compound	space group	case	theory	remark	result	measured
tetragonal Ba8LaYSe10	P4	-	r²SCAN	-	electronic density of states near the Fermi level (within about 0.4 eV) 0.305 states/eV per atom	-
orthorhombic LaSO	Cmce	(010) biaxial strain, ε = -3.6%	PBEsol+D3(BJ)	-	CBM effective mass 0.61 m_e	-
CaPdP	P63/mmc	-1% biaxial strain in the (10-10) plane	GGA-PBEsol	-	electronic density of states near the Fermi level (within about 0.2 eV) 0.622 states/eV per atom; strain energy 1.759 meV per atom; mean in-plane stress σ∥ (positive = tensile) -1.398 GPa	-
PdNi5Te6Se2	R3m	at 1 GPa	r²SCAN	-	length of lattice vector a 7.398 angstrom; unit-cell edge length c 18.54 angstrom; mass density 7.500 g/cm3; average nearest-neighbour interatomic distance 2.456 angstrom; minimum first-shell coordination distance d_min of Pd 2.436 angstrom; maximum distance from Pd to its first-shell neighbors 2.567 angstrom	-
orthorhombic LuVO3	Pnma	5 GPa	GGA-PBEsol	-	electronic density of states near the Fermi level (within about 0.4 eV) 0.468 states/eV per atom; spin polarization P close to the Fermi level 97.39 %; maximum site-projected spin moment 1.770 μB	LuVO3 (distorted perovskite, Pnma) at ambient pressure: ordered moment 1.18 μB (for V, 4.2 K, neutron diffraction)
MgMnIrPt	F-43m	-	r2SCAN+rVV10	not the ground state	magnetic moment per atom 1.10 μB per atom	-
tetragonal dipotassium oxide	P4_2/mnm	-	GGA-PBEsol	without LO-TO splitting	ω_max(Γ) 271 cm^-1	-
rhombohedral InGa3Al3P7	R3m	-	r²SCAN	-	E_form -0.58 eV atom⁻¹	-
IrPd2Ge4	P-1	+2% uniaxial strain along [001], other dimensions held	r²SCAN	-	calculated band gap Eg 0.00 eV	-
tetragonal In4BiSe3	I4/mmm	-	PET-MAD-S 1.6 (machine-learned potential)	without LO-TO splitting	ω_max(Γ) 149 cm^-1	-
rhombohedral Sc2MnMoO6	R3	-	HSE	doubtful: the run may have ended in a false, metastable or unconverged electronic or spin state	magnetic moment per atom 0.50 μB per atom	-
tetragonal Ge7Si	P-4m2	-	r²SCAN	-	length of lattice vector a 3.992 angstrom; unit-cell edge length c 11.24 angstrom; mass density 4.971 g/cm3; average nearest-neighbour interatomic distance 2.436 angstrom; minimum first-shell coordination distance d_min of Si 2.415 angstrom; maximum distance from Si to its first-shell neighbors 2.415 angstrom	-
tetragonal V5RuGe2	P-4m2	-	HSE	-	min. optical phonon freq. at Γ (imag. as negative) 148.7 cm^-1	-
MgAg2ZrSe4	I-4	on the lattice of MgAg2TiSe4	GGA-PBEsol	-	calculated lowest direct band-gap energy E_dir 1.981 eV	-
A15 Nb3Sn	Pm-3n	-2% biaxial strain in the (110) plane	HSE	doubtful: the cells may differ in a second way, such as a distortion that only some of them made, so their differences needn't come from the stated change	electronic density of states near the Fermi level (within about 0.2 eV) 0.821 states/eV per atom	-
rhombohedral PbZn3Te4	R3m	-	r²SCAN	-	E_form -0.46 eV atom⁻¹	-